Calculated properties

- amorphous oxide with a metal composition of In:Ga:Zn = 1:3:6, Zn atom (bonded to 4 O; 2.59 Å from the defect) at interstitial H (charge +1; as a hydroxyl; nearest metals Ga at 2.4 Å, Ga at 2.5 Å, Zn at 2.6 Å, Zn at 2.7 Å and Ga at 2.9 Å): LAK on r²SCAN geometries (remark: such values missed their lab check; a learned potential made the glass) C_Q (e²qQ/h) of ⁶⁷Zn -15.5 MHz
- single added Ir atom in borophosphosilicate glass of composition B:P:Si = 3:2:14, charge state q = -1, electron chemical potential at midgap, average over the cells' most stable sites: PBEsol on r²SCAN geometries (remark: not checked against measurements; the glass is a bond-switching model) solution energy relative to bulk Ir 5.16 eV, solution energy referenced to the isolated Ir atom -3.21 eV
- reaction ZrCl4(g) + Si2Cl6(g) + 5 H2(g) → ZrSi2(s) + 10 HCl(g): rev-vdW-DF2 (remark: this method missed its lab check, putting depositions too far uphill) ΔE_elec of reaction 7.81 eV, reaction free energy ΔG(T = 200 °C, p_i = 1 bar for each gas) 5.72 eV, reaction free energy ΔG(T = 300 °C, p_i = 1 bar for each gas) 5.29 eV, reaction free energy ΔG(T = 400 °C, p_i = 1 bar for each gas) 4.87 eV
- layered hexagonal (held flat) Al0.67Sc0.33N with P on 2.08% of the anion sites, stress-free, one quasi-random Al32Sc16PN47 cell: r²SCAN+rVV10 (remark: not checked against measurements) unit-cell dimension a 3.437 angstrom, lattice constant c 4.336 angstrom
- InGaZnO4 [P2/m], N on O's site next to Si on Ga's site, with its cations ordered, on the O site with 2 Ga + 2 Zn neighbours at a mean 2.03 Å, net spin 1 μB at charge +1 and 0 μB at charge 0: HSE06 transition level ε(0/1+) measured from the VBM 1.52 eV, transition level ε(0/1+) measured down from the CBM 1.50 eV
- indium zinc oxide (amorphous, 1 In per 2 Zn), O atom (neighbours Zn at 1.93 Å (which has 4 O), Zn at 1.96 Å (4 O), In at 2.17 Å (6 O), In at 2.35 Å (6 O)), quenched, defect-free, sample ID 3, 1 eV broadening applied, energy calibrant: measured ZnO peak: LAK with a full core hole on r²SCAN geometries (remark: not checked against measurements; a learned potential made the glass) oxygen K-edge photoabsorption cross section at peak 1 of 4 0.86 Mb, O K-edge absorption cross section at the 2nd of 4 peaks 0.88 Mb, σ_abs at the 3rd of 4 O K-edge peaks 0.71 Mb, cross section at the 4th of 4 maxima in the O K-edge XANES 0.43 Mb
- GaN, Be_Ga-Si_Ga associate, charge 0, Cs symmetry, atom: the defect's Be, with 4 N as neighbours: r2SCAN on-site force constant along the stiffest axis (all other atoms fixed) 11.4 eV/Å², middle eigenvalue of the on-site force-constant matrix with all other atoms held fixed 10.5 eV/Å², minimum principal value of the onsite force-constant tensor Φ_ii (all other atoms clamped) 6.39 eV/Å²
- fluorinated monoclinic HfO₂(001) with 7.6 × 10¹⁴ bridging F atoms/cm², C atom (bonded to H and 3 F) of intact adsorbed CHF3, surface coverage 0.95 nm⁻²: PBEsol ΔSCF on r²SCAN+rVV10 geometries (remark: its lab check passed, but had no case like this; one of several forms of this termination; the surface is metastable, as it has a lower form; less sure, as electrons probably drifted into a level that the hole pulls down) BE(C 1s) relative to E_vac of the surface prior to adsorption (single-line experimental calibration) 297.91 eV
- wurtzite-type ZnO substituted with lithium on 8.33% of the cation sites and compensating oxygen vacancies on 4.17% of the oxygen sites, 0 GPa, one Zn₄₄Li₄O₄₆ quasirandom supercell, spatially uniform +P to −P switching through P6_3/mmc: r²SCAN+rVV10 transition-state cell volume normalised by the number of cation sites 22.44 Å3, transition-state c/a ratio 1.325, computed E_gap (at the transition state) 1.20 eV
- gas-phase DI process e⁻ + MgCl(NiPr₂) → 2e⁻ + MgCl⁺ + NiPr₂: B2GP-PLYP-D3(BJ)//ωB97X-D3(BJ) (remark: not checked against measurements) thermochemical threshold at 0 K 10.84 eV
- product complex of the gas-phase protolysis Rh(C2H4)2(acac) + HI → Rh(C2H4)2I + Hacac, singlet; Hacac: acetylacetone (enol), acac: acetylacetonate: ωB97X-D3(BJ) S_rel (298 K, 1 bar, separated reactants as zero) -130.5 J/(mol K), Hirshfeld fragment charge (first reactant) 0.21 e
- initially bare Si(111), with adatoms and rest atoms (2×2), after adsorbing 0.7 HCl per nm², 1.53 nm² cell: rev-vdW-DF2//r²SCAN+rVV10 (remark: a rebuilt layer, which a real surface needn't reach; r2SCAN+rVV10 missed its lab check on level shifts) vacuum potential energy step change from the unmodified surface, relative to the deep-slab potential 0.07 eV